Computed values

| Formula | System | Theory | Remark | Result |
|---|---|---|---|---|
| bare amorphous InGaZnO4 | C atom (in C5HF6O2; bonded to O and 2 C; one of 2 alike) of reacted hexafluoroacetylacetone (enol) (split into C5HF6O2 (on In and Zn) and H (on O)), coverage 0.86 per nm² | r2SCAN on r2SCAN+rVV10 geometries | one small patch, and a learned potential made the glass; other products may be lower; less sure, as electrons probably drifted into a level that the hole pulls down | QTAIM charge of C in the presence of the core hole, including the hole's charge -0.19 e; increase in the adsorbate's Bader electron population with the core hole (an overestimate of the charge transfer) 0.38 |
| amorphous SiO2 with 4.1 OH per nm² | reaction O-H* + AlMe2(OiPr) → O-AlMe(OiPr)* + CH4 (AlMe2(OiPr) = isopropoxodimethylaluminium) at a full inhibitor layer of acetic acid (bound by AcOH + OH* → C2H3O2* + H2O; 3.4 per nm²), 1.45 nm² cell, gas at 10 Pa | transition-state theory on HSE06-D3(BJ)//r2SCAN+rVV10 | not checked against measurements; an unconfirmed saddle; one patch of a glass that a learned potential made; the separated products may be too high; the slab has a lower form; with estimated vibrations | lg(r_net / s⁻¹) per site, competing pathways excluded, T = 150 °C -0.8; lg(r_net / s⁻¹) per site, competing pathways excluded, T = 250 °C -1.0; lg(r_net / s⁻¹) per site, competing pathways excluded, T = 350 °C -1.2 |